Computed values

Compound	Theory	Remark	Activation energy from the adsorbed reactant [eV]
Ta(NH3)Br(ads) → TaBr(ads) + NH3(ads) on ε-TaN(10-11) (N termination)	RPBE//rev-vdW-DF2	the barrier may be too low, as DFT didn't follow the whole path; the saddle is mainly another motion than the bond's breaking	0.41
the reaction CH2NH2* → CHNH2* + H* on Si-terminated C49-TiSi2(021) (axes a < c < b)	r2SCAN+rVV10//rev-vdW-DF2	the same calculation in rev-vdW-DF2 missed its lab check	1.46